* gaseous Fe(allyl)2, name: bis(allyl)iron: ωB97M-V//ωB97X-D3(BJ) (remark: not checked against measurements; unsure, as CCSD(T) disagrees) adiabatic ionisation energy to the rearranged cation 6.28 eV
* N₂H₄* → 2 NH₂* on F-precovered Ir(111) (7.8 F/nm²), simulation cell of 1.03 nm² in the surface plane: RPBE//rev-vdW-DF2 (remark: not checked against measurements) reaction energy E_rxn, non-interacting separate adsorbates -0.14 eV
* F-precovered Ru(0001) (11.8 F per nm²) with adsorbed N₂H₄, simulation cell of 1.02 nm² in the surface plane: rev-vdW-DF2 adsorbate net charge from Bader charge analysis 0.51 e, work function shift upon adsorption -0.74 eV, highest adsorbate normal-mode frequency (harmonic approximation) 3307 1/cm
* gaseous LaCl2(OtBu), name: (tert-butoxo)dichlorolanthanum: ωB97M-V//ωB97X-D3(BJ) (remark: not checked against measurements) ionization energy without geometry relaxation 9.87 eV, adiabatic ionization potential 9.03 eV, electron affinity (vertical) 0.84 eV, adiabatic electron affinity (EA_a) 0.94 eV, VDE of the anion 1.08 eV
* T-phase (P42/nmc) ZrO₂ (101) film with 8 layers of metal ions and vacuum on both sides, both surfaces with 4 × (2 F in place of one O) per 45 Å² cell each, indexed to a 3.6 Å × 3.6 Å × 5.2 Å cell: one-shot HSE06 on r2SCAN+rVV10 orbitals and geometries (remark: not checked against measurements; it may have no barrier to the lower form; only metastable) energy with respect to the bulk monoclinic (P21/c) phase and isolated HF and H₂O molecules at 0 K -57.8 meV per cation, IP − IP_bare (each from the bulk valence band edge and averaged over both faces) 1.19 eV
* bare (111)-oriented Al, band of the umbrella of CH3 bonded to Si (3 modes per cell) at the reacting site after the step SiMe3(NMe2) → SiMe3* + NMe2*, lateral cell size 1.1 nm²: r2SCAN+rVV10 (remark: not checked against measurements; the product may have lower forms) infrared intensity I⊥ (per cell, field perpendicular to the surface plane) 1.1 km/mol
* hydroxylated α-Al₂O₃ (0001) facet with bridge-bonded OH at a surface concentration of 15.3/nm², C atom (in a molecule with no bond to the surface; bonded to 3 H and C; one of 4 alike) of intact adsorbed SiH2(NEt2)2, surface coverage 0.73 nm⁻²: r2SCAN ΔSCF on r2SCAN+rVV10 geometries (remark: its lab check passed, but had no case like this) C 1s core-level binding energy (CLBE, from the surface's pre-adsorption vacuum level, aligned to one measured peak) 289.24 eV
* a-InGaZnO (In:Ga:Zn = 1:2:1), In atom (bonded to 6 O at 2.11 to 2.32 Å), defect-free, melt-quenched sample 6: r2SCAN meta-GGA (remark: such values missed their lab check, which had only other elements; a learned potential made the glass) ¹¹⁵In NMR quadrupolar coupling parameter C_Q -212 MHz, EFG asymmetry parameter η 0.86
* HfO₂(1̄11) (monoclinic, hydroxylated, 2.3 terminal OH nm⁻² + 2.3 bridging OH nm⁻²), surface Hf atom (bonded to 6 O, and to C of the adsorbate; 1.6 Å below the adsorbate-free surface's top heavy atom) beside the adsorbed product of the step O-H* + AlMe3 → O-AlMe2* + CH4, surface coverage 0.76 nm⁻²: PBEsol ΔSCF on r2SCAN+rVV10 geometries (remark: its lab check passed, but had no case like this; its calibration, in a metal, may not carry over; the product may have lower forms; less sure for a transition metal in a compound) Hf 4f7/2 core-level binding energy (CLBE, from the surface's pre-adsorption vacuum level, aligned to one measured peak) 21.17 eV
* polar orthorhombic (Pca21) HfO2 with Sc on 6.25% of the cation sites and compensating vacancies on 1.56% of the O sites, (111) film at +1% biaxial strain, one quasi-random Hf30Sc2O63 cell, uniform polarization reversal with the polar and spacer layers swapping roles: r2SCAN meta-GGA (remark: not checked against measurements) energy offset of the reversed-polarization state from the starting state, without dopant migration 8.1 meV per formula unit, switched charge density along c divided by two (Ps) 45.9 μC cm⁻²
* aqueous cleavage of the Si-H bond of SiH(NH2)2-H (a cluster model of hydrogen-rich nitride or polysilazane) by F⁻, microsolvated by 3 extra waters, 1 mol/L etchant, associative route: ωB97M-V/SMD//B3LYP-D4 (remark: this method missed its lab check) gas-phase electronic contribution to ΔG‡ at 25 °C 4.9 kJ mol⁻¹, ΔΔG‡_solv (continuum model, 25 °C) 33.6 kJ mol⁻¹, ΔZPE term of the free-energy barrier ΔG‡ at 25 °C -4.4 kJ mol⁻¹, thermal enthalpy component of the free energy barrier at 25 °C -4.9 kJ mol⁻¹, entropic contribution (−TΔS‡) to the Gibbs free energy of activation at 25 °C 59.7 kJ mol⁻¹
* SiHCl₃* dissociation to SiCl₃* + H* on the (111) face of Si-terminated CoSi₂ carrying 6.3 CH₂CHCH₂ per nm², simulation cell of 1.12 nm² in the surface plane: RPBE//rev-vdW-DF2 (remark: the surface itself rearranges; the barrier may be too high, as the path starts above the reactants' lowest state; the layer rearranges into a higher form than its reference, and a lower one may exist; the search may have missed a lower arrangement of the layer; the barrier may be too low, as DFT didn't follow the whole path; the reactant is unbound in this method, so this means little) activation energy from the adsorbed reactant 2.89 eV
* TaN (P6̄m2), (101̄0) cleavage through a layer of substitutional V on Ta sites, WC prototype, V coverage 2.95 nm⁻², i.e. 1 V per 4 primitive in-plane cells, charge-neutral supercell, cut through an interplanar gap of 1.70 Å, one face N-terminated and the other Ta-terminated: r2SCAN meta-GGA (remark: r2SCAN probably overstates the clean faces' magnetism) traction at a rigid opening displacement of 2.2 Å 4.04 GPa
* gaseous FeI2(CO)2, name: dicarbonyldiiodoiron: binary-encounter-Bethe (BEB) theory on Hartree-Fock orbitals with an ωB97M-V threshold (remark: not checked against measurements; its ionization threshold is unsure; a ground state's spin is unsure) total electron-impact ionization cross section at 10 eV 0.132 Å²
* diamond (C), (Be_C + Hᵢ) complex, most favourable atomic arrangement for each defect charge: DD-r2SCAN relaxation volume ΔV_rel of the 0 charge state 6.3 Å3, (dE_f/dε_∥)_min over orientations, (001) biaxial strain, tension positive, q = 0 -347 meV/%, upper bound over defect orientations of the formation energy change per unit tensile biaxial strain in the (001) plane, defect charge 0 -289 meV/%, strain sensitivity of the defect formation energy under [110] uniaxial tensile stress, signed minimum over orientations (q = 0) -211 meV/%, maximum ∂E_form/∂ε over orientations, uniaxial tension along [110] with lateral relaxation, charge state 0 -90 meV/%
* perovskite SrHfO₃ with 2 substitutional Er_Hf and 1 V_O in 8 formula units, lowest-energy config. found, stress = 0, SG Pm, pseudocubic a ≤ b ≤ c, single domain, 0 K, const. strain: r2SCAN+rVV10 with PBEsol's Born charges and ε∞ (remark: this method missed its lab check) average static dielectric constant 25.9, εa(0) 29.3, total (electronic + ionic) dielectric constant along b 24.1, c-axis static κ 24.1
* clean 2×1-reconstructed Si(001) surface, band of the twist of GeH2 bonded to two Ge (one mode per cell) at the reacting site after the step Ge2H6(g) → Ge2H5* + H* (at the two atoms of one dimer (bare Si and bare Ge)), lateral cell size 2.4 nm²: r2SCAN+rVV10 (remark: the product may have lower forms) vibrational frequency in the harmonic approximation 611 1/cm, vibrational wavenumber in the harmonic approximation with hydrogen exchanged for deuterium 437 1/cm
* vitreous SnO₂, one Kr atom, at one cell's bottleneck, in a ring of 5 Sn and 5 O atoms, centred 1.62 Å from the nearest atom of the undisturbed glass, closest contact Kr to O 2.47 Å: transition-state theory on r2SCAN+rVV10 (remark: not checked against measurements; a learned potential made the glass; bonds of the glass change; uncertain by an order of magnitude or more; a real film may be far more permeable) log10 of that cell's dilute-gas permeability in mol/(m s Pa) at 25 °C -99.2, log10 of that cell's dilute-gas permeability in mol/(m s Pa) at 200 °C -67.9, log10 of that cell's dilute-gas permeability in mol/(m s Pa) at 400 °C -52.0
* otherwise unpassivated InN(112̄0) surface, reaction NH2* → NH* + H* (decomposition of an adsorbed fragment; the group's H moves to a surface N atom that is three or more bonds from its site, and its N atom bonds to a surface In atom that is two bonds from its site) at two bonded surface atoms (In-NH2 and N-H), 1.40 nm² slab cell: r2SCAN+rVV10 (remark: this method missed its lab check on barriers) ΔE‡ 1.01 eV, reverse activation energy 0.24 eV
* HfZrO4 (Pc), F on O's site next to Ti on Hf's site, polar orthorhombic phase, Hf and Zr in alternate (001) planes, charge -1, spin 1, on the O site with 2 Hf and 1 Zr at a mean 2.11 Å, about C1 symmetry, nucleus: Hf with 7 O at 2.06 to 2.22 Å, 3.38 Å from the atom with the most spin: HSE06 hybrid DFT atomic spin population (Voronoi partitioning) 0.007 electrons, integrated d spin density inside the atomic PAW sphere 0.006 electrons
* quartz (SiO₂) (P3₂21), (S_O + Sn_Si) complex, charge +3, spin 1/2, about C1 symmetry, nucleus: O with 2 Si at 1.62 Å, 2.86 Å from the atom with the most spin: PBEsol on HSE06 geometries isotropic part of the ¹⁷O hyperfine tensor -15.7 MHz, A_dip(¹⁷O) (A∥ = A_iso + 2A_dip) -4.13 MHz, electric quadrupole interaction constant eQV_zz/h of O-17 -5.01 MHz, atomic spin population (Voronoi partitioning) 0.030 electrons
* NbN (Fm-3m), in shear on (001) along [100], other stresses relaxed: r2SCAN meta-GGA (remark: in r2SCAN the structure is unstable, or nearly so, even before it's strained) shear stress based on instantaneous area at a shear strain γ of 1.4% 0.93 GPa, shear stress based on instantaneous area at a shear strain γ of 3.5% 2.63 GPa, shear stress based on instantaneous area at a shear strain γ of 7% 5.28 GPa, shear stress based on instantaneous area at a shear strain γ of 8.8% 6.20 GPa, shear stress based on instantaneous area at a shear strain γ of 10.5% 6.92 GPa, shear stress based on instantaneous area at a shear strain γ of 11% 6.96 GPa
* SiH(NMe2)3 adsorbed on bare In0.5Ga0.5As(110), coverage 0.69 per nm², intact: r2SCAN+rVV10 (remark: this method missed its lab check; the alloy is an ordered stand-in) ΔE_ads (negative means binding) -1.08 eV
* Ti₃₆Si₅₄N₁₀ in amorphous form, generated by melt quenching: DFT (PBEsol) (remark: a learned potential made the glass) min. N–N NN distance 2.53 Å, minimum N–Ti interatomic distance 1.86 Å, minimum N–Si interatomic distance 1.78 Å, min. Ti–Ti NN distance 2.64 Å, minimum Ti–Si interatomic distance 2.42 Å, min. Si–Si NN distance 2.26 Å